compound & symmetry & theory & result \\
\hline
C$_{10}$H$_6$Cl$_4$O$_2$P$_2$ & P2$_1$, monoclinic & r²SCAN+rVV10 & occupation n_2p per O atom 4.9; occupied O 2p band center relative to the valence band maximum -2.86 eV; occupation n_3p per Cl atom 5.2; occupied Cl 3p band center relative to the valence band maximum -3.09 eV \\
LaAg$_8$Ga$_4$ & I4/mmm, tetragonal & r²SCAN & occupation n_4s per Ga atom 1.2; centre of gravity of the occupied Ga 4s states with respect to the Fermi energy -6.94 eV; occupation n_4p per Ga atom 2.6; centre of gravity of the occupied Ga 4p states with respect to the Fermi energy -3.49 eV \\
Pd3Ga & Cmcm & r²SCAN & occupation n_4d per Pd atom 9.3; centre of gravity of the occupied Pd 4d states with respect to the Fermi energy -2.70 eV; occupation n_4s per Ga atom 1.1; centre of gravity of the occupied Ga 4s states with respect to the Fermi energy -7.19 eV; occupation n_4p per Ga atom 2.0; centre of gravity of the occupied Ga 4p states with respect to the Fermi energy -4.01 eV \\
SnSeCl & P-1 & r²SCAN+rVV10 & occupation n_5s per Sn atom 1.6; occupied Sn 5s band center relative to the valence band maximum -6.20 eV; occupation n_5p per Sn atom 1.7; occupation n_4p per Se atom 4.4; occupied Se 4p band center relative to the valence band maximum -2.33 eV; occupation n_3p per Cl atom 5.4 \\
Na$_3$YBr$_6$ (sodium yttrium bromide) & P2$_1$/c, monoclinic & r²SCAN+rVV10 & occupation n_4d per Y atom 1.7; occupation n_4p per Br atom 5.6; occupied Br 4p band center relative to the valence band maximum -1.16 eV \\
Pt$_3$B & P222$_1$, orthorhombic & r²SCAN & occupation n_5d per Pt atom 8.9; centre of gravity of the occupied Pt 5d states with respect to the Fermi energy -3.53 eV; occupation n_2p per B atom 2.5; centre of gravity of the occupied B 2p states with respect to the Fermi energy -5.43 eV \\
PtZn$_4$ & Im$\bar{3}$m, cubic & r²SCAN & occupation n_5d per Pt atom 9.4; centre of gravity of the occupied Pt 5d states with respect to the Fermi energy -3.95 eV; occupation n_3d per Zn atom 10; centre of gravity of the occupied Zn 3d states with respect to the Fermi energy -7.23 eV \\
WFeB$_3$ & Cmcm, orthorhombic & r²SCAN & occupation n_5d per W atom 4.9; centre of gravity of the occupied W 5d states with respect to the Fermi energy -5.05 eV; occupation n_3d per Fe atom 6.8; centre of gravity of the occupied Fe 3d states with respect to the Fermi energy -2.78 eV; occupation n_2p per B atom 2.6; centre of gravity of the occupied B 2p states with respect to the Fermi energy -6.71 eV \\
LaCu2In4 & Pnma & r²SCAN & occupation n_5d per La atom 2.4; centre of gravity of the occupied La 5d states with respect to the Fermi energy -2.52 eV; occupation n_4f per La atom 0.2; centre of gravity of the occupied La 4f states with respect to the Fermi energy -1.44 eV; occupation n_3d per Cu atom 9.7; centre of gravity of the occupied Cu 3d states with respect to the Fermi energy -3.30 eV \\
Mg$_5$MoRh$_6$ & Immm, orthorhombic & r²SCAN & occupation n_4d per Mo atom 5.0; centre of gravity of the occupied Mo 4d states with respect to the Fermi energy -3.62 eV; occupation n_4d per Rh atom 8.7; centre of gravity of the occupied Rh 4d states with respect to the Fermi energy -2.39 eV \\
Ca$_3$Ge$_2$P$_4$ & P2$_1$/c, monoclinic & r²SCAN & occupation n_4s per Ge atom 1.3; occupied Ge 4s band center relative to the valence band maximum -9.54 eV; occupation n_4p per Ge atom 2.5; occupation n_3p per P atom 4.4; occupied P 3p band center relative to the valence band maximum -2.13 eV \\
Ag$_5$(SeO$_4$)F$_2$ & Amm2, orthorhombic & r²SCAN & occupation n_2p per F atom 5.7; centre of gravity of the occupied F 2p states with respect to the Fermi energy -5.43 eV \\